Simulation summary

Within rev-vdW-DF2, Cl loss from SiCl$_4$* to give SiCl$_3$* and Cl* on the Si-terminated (110) facet of Mo$_3$Si already carrying 7.4 Br adatoms per nm² (in-plane cell area 1.35 nm²) (remark: the saddle has no imaginary mode on a rigid slab; the layer rearranges into a higher form than its reference, and a lower one may exist; a lower path may have been missed) is found to have a Si-Cl bond length in the transition state (breaking bond) of 3.42 angstrom, a net QTAIM charge on the adsorbate in the transition state of -0.70 e and a ZPE correction to E$_a$,fwd of -0.03 eV.